r²SCAN predicts that rhombohedral Mg3Rh4Bi (space group No. 166) has a density of electronic states at ε_F of 0.23 per eV per atom.
r²SCAN predicts that AuIn (space group P63/mmc) has a density of electronic states at ε_F of 0.41 per eV per atom.
r²SCAN gives PdCu4Ge (space group C2/m) a density of electronic states at ε_F of 0.34 per eV per atom.
r²SCAN predicts that orthorhombic K2AcRhO5 (space group No. 71) has a density of electronic states at ε_F of 0.14 per eV per atom.
r²SCAN gives CoAu6Zn12 (space group R-3m) a density of electronic states at ε_F of 0.23 per eV per atom.
r²SCAN predicts that cubic Nb3Ga2N (space group No. 213) has a density of electronic states at ε_F of 0.34 per eV per atom.
r²SCAN gives Ti4MoCo3 (space group P4/mmm) a density of electronic states at ε_F of 0.66 per eV per atom.
r²SCAN+rVV10 gives orthorhombic Cs2MnTe3 (space group No. 63) a density of electronic states at ε_F of 0.50 per eV per atom.
r²SCAN gives orthorhombic GdPd2Ga (space group No. 62) a density of electronic states at ε_F of 0.52 per eV per atom.
r²SCAN gives RbRuOsO6 (space group Imma) a density of electronic states at ε_F of 0.22 per eV per atom.
r²SCAN gives hexagonal Tl (space group No. 194) a density of electronic states at ε_F of 0.41 per eV per atom.
r²SCAN gives cubic Ti4As3 (space group No. 220) a density of electronic states at ε_F of 0.84 per eV per atom.
r²SCAN predicts that Pd8In2Te (space group P4/mmm) has a density of electronic states at ε_F of 0.27 per eV per atom.
r²SCAN gives HfZr3Pt2 (space group P4mm) a density of electronic states at ε_F of 0.47 per eV per atom.
r²SCAN predicts that tetragonal CaNiCuSi2 (space group No. 119) has a density of electronic states at ε_F of 0.48 per eV per atom.
r²SCAN predicts that orthorhombic Zr5Ga2Sn2 (space group No. 64) has a density of electronic states at ε_F of 0.69 per eV per atom.